{"compound": "adsorbate-free Mo (110) facet", "system": "surface Mo atom (bonded to 10 Mo, and to O of the adsorbate; 0.2 Å above the adsorbate-free surface's top heavy atom; one of 2 alike) beside intact adsorbed W(CO)6, at a coverage of 0.89/nm²", "method": "r2SCAN+rVV10", "remark": "partly dissociated, with a bond stretched by over 18%", "shortest bond length Mo-Mo [Å]": 2.60, "longest bond length Mo-Mo [Å]": 3.19, "bond length Mo-O (to the adsorbate) [Å]": 2.37}